Computed values

At the r2SCAN+rVV10 level, the reaction O-SiMe3* + OH → O-SiMe2(OH)* + Me (ligand's substitution by a radical; following O-H* + SiMe3(NMe2) → O-SiMe3* + HNMe2; the grafted Si is bonded to one O of the surface) on alpha-cristobalite SiO2 (101) surface, single silanol coverage 4.9 /nm² (1.63 nm² surface cell) (remark: not checked against measurements) shows an adsorption energy of the reactant before it reacts (negative values mean binding) of -0.29 eV and a ΔE_rxn from the separated reactants to the separated products, at the most favourable site found of -2.17 eV. At the r2SCAN+SOC + Boltzmann transport with a constant mean free path level, RhTe (space group P63/mmc) (r2SCAN structure) (remark: the same calculation in r2SCAN missed its lab check; the mean Hall coefficient's sign depends on the scattering that is assumed) shows an ordinary Hall coefficient for B ∥ a and ωcτ ≪ 1 at 295 K (RH < 0 for electrons) of -0.067 ×10⁻¹⁰ m³/C, an initial slope dρ_H/dB of the ordinary Hall resistivity at 295 K for B ∥ c (negative if electron-like) of -0.547 ×10⁻¹⁰ m³/C and a direction-averaged ordinary low-field Hall coefficient RH at 295 K (negative for electrons) of -0.227 ×10⁻¹⁰ m³/C. At the r2SCAN with semicore states level, a Zn atom (bonded to 5 O at 1.97 to 2.42 Å) in amorphous InGaZnO4 (cooled at 3 K/ps) (defect-free, quenched sample 3) (remark: such values missed their lab check; a learned potential made the glass) shows a C_Q(⁶⁷Zn) of 22.4 MHz. According to r²SCAN, a vacancy on the Mg sublattice (V_Mg) in cubic magnesium oxide (space group Fm-3m, no. 225) (charge -2, atom: O with 5 Mg at 1.98 to 2.05 Å, 2.2 Å from the defect) has a ground-state Bader charge of O of -1.64 e and a change in O Bader charge relative to the perfect crystal of 0.03 e. According to RPBE, the W adatom on Si-terminated W5Si3-type W5Si3(100) (unreconstructed, termination with the lowest surface energy) (remark: the same calculation in r2SCAN missed its lab check on pure metals' adatoms; a lower path may exist; may include the magnetism of the slab's underside; uses lower magnetic states in which it wasn't relaxed) has a barrier height for migration crosswise to [001] of 2.00 eV and an activation energy Q for diffusion transverse to [001], formation plus migration, at exact stoichiometry and 300 °C of 2.61 eV. At the a collision-limit estimate on ωB97M(2)//PBE0-D3(BJ) level, the gas-phase reaction As(OH)2 → As(OH) + OH (remark: not checked against measurements) shows an upper-bound log10 k(p→∞) at 200 °C, with k in s⁻¹ of -21.9, an upper-bound log10 k(p→∞) at 300 °C, with k in s⁻¹ of -15.2 and an upper-bound log10 k(p→∞) at 400 °C, with k in s⁻¹ of -10.5. According to r2SCAN+rVV10, the reaction N-H* + MoO2Cl2 → N-MoO2Cl* + HCl at a full inhibitor layer of dichlorodimethylsilane (bound by SiMe2Cl2 + H* → SiC2H6Cl* + HCl; 2.6 per nm²) on amorphous Si3N4 with 4.3 NH2 and 4.3 NH per 100 Å² of surface (1.16 nm² supercell) (remark: not checked against measurements; its edge-sharing tetrahedra may be unusually reactive; one patch of a glass that a learned potential made; the slab has a lower form) has an ETS − E(separated reactants) of 0.45 eV, an Ea from the adsorbed state of 1.27 eV, a ΔE_rxn (separated reactants → adsorbed products) of 0.08 eV and an E(separated products) − E(separated reactants) of 0.33 eV. At the r2SCAN-D4//ωB97X-D3(BJ) level, the gas-phase ion-pair formation e⁻ + ZnMe(SiMe3) → Zn(SiMe3)⁺ + CH3⁻ + e⁻ (remark: not checked against measurements) shows a thermochemical reaction threshold ΔE(0 K) of 8.94 eV.